Simulation summary

harmonic transition-state theory on optB88-vdW//rev-vdW-DF2 run on the reaction RuO(dmpd)* → RuO* + dmpd* on Ru(0001), dmpd: 2,4-dimethylpentadienyl (remark: the same calculation in rev-vdW-DF2 missed its lab check on barriers; the barrier may be far too high, as the path may not begin at the reactant's lowest pose; an earlier saddle may be higher) finished: log10 of the forward rate constant in s⁻¹ at 200 °C = 2.1, log10 of the forward rate constant in s⁻¹ at 300 °C = 4.0, log10 of the forward rate constant in s⁻¹ at 400 °C = 5.3, log₁₀(k_−1/s⁻¹), reverse step, per site with θ = 1 for each reacting adsorbate, T = 300 °C = 3.5
harmonic transition-state theory on rev-vdW-DF2 run on the reaction MoCp2Cl2* → MoCpCl2* + (Cp)* on Mo(110) (remark: this method missed its lab check on barriers; the path may rise further; it probably has a faster way to split; only an estimate, as no saddle converged; further bonds break past the saddle) finished: log10 of the forward rate constant in s⁻¹ at 200 °C = 11.6, log10 of the forward rate constant in s⁻¹ at 300 °C = 11.8, log10 of the forward rate constant in s⁻¹ at 400 °C = 12.0, log₁₀(k_−1/s⁻¹), reverse step, per site with θ = 1 for each reacting adsorbate, T = 300 °C = -13.7, log10 of the reaction probability per gas-surface collision at 300 °C = 0.0